formula & system & method & remark & result \\
\hline
ligand exchange Ti(N(CH$_3$)$_2$)4 + SiH(CH$_3$)$_3$ → TiH(N(CH$_3$)$_2$)3 + Si(CH$_3$)$_3$(N(CH$_3$)$_2$) in the gas phase & - & PW6B95-D3(BJ)//ωB97X-D3(BJ) & not checked against measurements & reaction enthalpy at 298 K 40.8 kJ/mol \\
gas-phase ligand-exchange reaction WO$_2$Cl$_2$ + SiF$_4$ → WO$_2$ClF + SiClF$_3$ & - & ωB97M-V//ωB97X-D3(BJ) & not checked against measurements & reaction enthalpy at 298 K 49.3 kJ/mol; Gibbs energy of reaction at 100 °C and 1 bar 42.3 kJ/mol; Gibbs energy of reaction at 200 °C and 1 bar 40.3 kJ/mol; Gibbs energy of reaction at 300 °C and 1 bar 38.2 kJ/mol; Gibbs energy of reaction at 400 °C and 1 bar 36.2 kJ/mol \\
abstraction reaction Cl + Cu(Me-amd) → HCl + Cu(CH$_3$NC(CH$_2$)NCH$_3$) (gas phase) & Me-amd: N,N'-dimethylacetamidinate & ωB97M-V//ωB97X-D3(BJ) & this method missed its lab check on transition metals' reaction enthalpies & reaction enthalpy at 298 K -26.6 kJ/mol; Gibbs energy of reaction at 100 °C and 1 bar -33.0 kJ/mol; Gibbs energy of reaction at 200 °C and 1 bar -35.2 kJ/mol; Gibbs energy of reaction at 300 °C and 1 bar -37.5 kJ/mol; Gibbs energy of reaction at 400 °C and 1 bar -39.9 kJ/mol \\
WBr5 + BCl3 → WBr4Cl + BBrCl2 (gas-phase ligand exchange) & - & PW6B95-D3(BJ)//ωB97X-D3(BJ) & not checked against measurements; strong spin-orbit coupling is left out & reaction enthalpy at 298 K 13.9 kJ/mol \\
gas-phase formation of MoO$_2$(CH$_3$O)$_2$ and HBr from MoO$_2$(CH$_3$O)Br and CH$_3$OH by protonolysis & - & PBE0-D3(BJ)//ωB97X-D3(BJ) & the same calculation in ωB97M-V missed its lab check on transition metals' reaction enthalpies & reaction enthalpy at 298 K 23.8 kJ/mol \\
gas-phase formation of BCl$_2$OC(CH$_3$)(O) and HCl from BCl$_3$ and CH$_3$C(O)OH by protonolysis & - & r²SCAN-D4//ωB97X-D3(BJ) & - & reaction enthalpy at 298 K -15.0 kJ/mol \\
gas-phase silylation reaction CoCl$_2$ + Si$_2$H$_6$ → Co(SiH$_3$)Cl + SiH$_3$Cl & - & CCSD(T)//ωB97X-D3(BJ) & not checked against measurements & reaction enthalpy at 298 K 54.4 kJ/mol \\
the gas-phase protolysis WH2Cp2 + CH3SH → WH2(CH3S)Cp + CpH & - & PW6B95-D3(BJ)//ωB97X-D3(BJ) & the same calculation in ωB97M-V missed its lab check on transition metals' reaction enthalpies & reaction enthalpy at 298 K 160.0 kJ/mol \\
gas-phase silylation ScCp2Cl + Si2H6 → Sc(SiH3)Cp2 + SiH3Cl & - & r²SCAN-D4//ωB97X-D3(BJ) & not checked against measurements & reaction enthalpy at 298 K 115.3 kJ/mol \\
gas-phase ligand exchange SnCl2 + Si(CH3)3(N(CH3)2) → Sn(N(CH3)2)Cl + SiCl(CH3)3 & - & CCSD(T)//ωB97X-D3(BJ) & not checked against measurements & reaction enthalpy at 298 K 8.0 kJ/mol \\
gas-phase abstraction Pt(MeCp)(CH3)3 + CF3 → Pt(cyclo[C(CH2)CHCHCHCH])(CH3)3 + CHF3 & - & ωB97M-V//ωB97X-D3(BJ) & this method missed its lab check on transition metals' reaction enthalpies & reaction enthalpy at 298 K -58.1 kJ/mol; Gibbs energy of reaction at 100 °C and 1 bar -57.3 kJ/mol; Gibbs energy of reaction at 200 °C and 1 bar -57.7 kJ/mol; Gibbs energy of reaction at 300 °C and 1 bar -58.3 kJ/mol; Gibbs energy of reaction at 400 °C and 1 bar -58.9 kJ/mol \\
gas-phase formation of Ti(CH$_3$O)$_3$Cl and HCl from Ti(CH$_3$O)$_2$Cl$_2$ and CH$_3$OH by protonolysis & - & PBE0-D3(BJ)//ωB97X-D3(BJ) & the same calculation in ωB97M-V missed its lab check on transition metals' reaction enthalpies & reaction enthalpy at 298 K 17.6 kJ/mol \\
the gas-phase ligand exchange ReCl5 + AlH(CH3)2 → ReHCl4 + Al(CH3)2Cl & - & PW6B95-D3(BJ)//ωB97X-D3(BJ) & not checked against measurements; strong spin-orbit coupling is left out & reaction enthalpy at 298 K -107.3 kJ/mol \\
gas-phase protolysis Cu(dmap)2 + CH3CH(CH3)OH → Cu(CH3CH(CH3)O)(dmap) + Hdmap & Hdmap: 1-dimethylamino-2-propanol, dmap: 1-dimethylamino-2-propoxide & ωB97M-V//ωB97X-D3(BJ) & this method missed its lab check on transition metals' reaction enthalpies & reaction enthalpy at 298 K 87.1 kJ/mol; Gibbs energy of reaction at 100 °C and 1 bar 76.0 kJ/mol; Gibbs energy of reaction at 200 °C and 1 bar 73.8 kJ/mol; Gibbs energy of reaction at 300 °C and 1 bar 71.8 kJ/mol; Gibbs energy of reaction at 400 °C and 1 bar 69.8 kJ/mol \\
gas-phase reaction Hf(N(CH3)2)3Cp + cyclo[NHSiH2NHSiH2] → Hf(NHSiH2NHSiH2(cyclo[CHCHCHCHCH]))(N(CH3)2)3 & second reactant: a molecular model of a silazane ring of two Si; surface modeled: silicon nitride & PBE0-D3(BJ)//ωB97X-D3(BJ) & not checked against measurements; the new group bends back onto the metal, which a surface may not allow; a structure keeps a stray imaginary mode & reaction enthalpy at 298 K -24.8 kJ/mol \\
gas-phase protolysis Ru(Me-amd)2(CO)2 + (CH3)2NNH2 → Ru(CH3N(CH3)NH)(Me-amd)(CO)2 + HMe-amd & HMe-amd: N,N'-dimethylacetamidine, Me-amd: N,N'-dimethylacetamidinate & r²SCAN-D4//ωB97X-D3(BJ) & the same calculation in ωB97M-V missed its lab check on transition metals' reaction enthalpies & reaction enthalpy at 298 K 41.1 kJ/mol \\